Computed values

| Crystal | Case | Method | Remark | Activation barrier for moving 10 Å from the ground-state site [eV] |
|---|---|---|---|---|
| Fe_i in amorphous Si$_3$N$_4$ | charge state 0, averaged over cells | HSE06 on r²SCAN geometries | not checked against measurements; a learned potential made the glass; charge or spin leaves the guest in some cells; the guest binds to a flaw of the glass in some cells; an electronic state is unsure; a lower path may be missing | 3.05 |
| Zn_i in amorphous WO$_3$ | charge state +2, averaged over cells | PBEsol on r²SCAN geometries | not checked against measurements; a learned potential made the glass; may be too low, as a lower state was found; a lower path may be missing | 1.38 |
| La_i in amorphous Si$_4$O$_5$N$_2$ | charge state +1, averaged over cells | DD-PBE0 on r²SCAN geometries | not checked against measurements; a learned potential made the glass; a lower path may be missing | 4.25 |
| single Y interstitial in amorphous SiOₓ, x = 1.5 | charge state +1, averaged over cells | r²SCAN+rVV10 on r²SCAN geometries | not checked against measurements; the glass is a bond-switching model; charge or spin leaves the guest in some cells; a lower path may be missing; the glass settles at the lowest site, which raises the barrier | 2.31 |
| Co_i in amorphous Ge$_2$As$_3$Se$_5$ | charge state +1, averaged over cells | DD-PBE0 on r²SCAN geometries | not checked against measurements; a learned potential made the glass; the guest binds to a flaw of the glass in some cells | 1.10 |
| Rh_i in amorphous GeSe | charge state +1, averaged over cells | DFT (r2SCAN) | not checked against measurements; a learned potential made the glass; a saddle is unconfirmed | 2.27 |
| an extra Ir atom in amorphous CaMgSi2O6 | charge +1, mean over cells | HSE06 on r²SCAN geometries | not checked against measurements; a learned potential made the glass | 3.12 |
| an extra Ni atom in hydrogenated amorphous carbon (a-C:H) with 36% H | charge 0, mean over cells | HSE06 on r²SCAN geometries | not checked against measurements; the glass is a bond-switching model; charge or spin leaves the guest in some cells; an electronic state is unsure; a lower path may be missing | 2.54 |
| In_i in amorphous WO$_3$ | charge state +3, averaged over cells | PBEsol on r²SCAN geometries | not checked against measurements; a learned potential made the glass; may be too low, as a lower state was found | 2.22 |
| an extra Au atom in organosilicate glass (SiCOH) with CH2 as a quarter of its bridges | charge 0, mean over cells | r²SCAN+rVV10 on r²SCAN geometries | not checked against measurements; the glass is a bond-switching model | 0.63 |
| an extra Mo atom in amorphous TiSi2O6 | charge +2, mean over cells | DD-PBE0 on r²SCAN geometries | not checked against measurements; a learned potential made the glass | 2.61 |
| one Y atom incorporated in the a-SiC:H network with 42% H | charge state +1, averaged over cells | PBEsol on r²SCAN geometries | not checked against measurements; the glass is a bond-switching model; a lower path may be missing | 2.81 |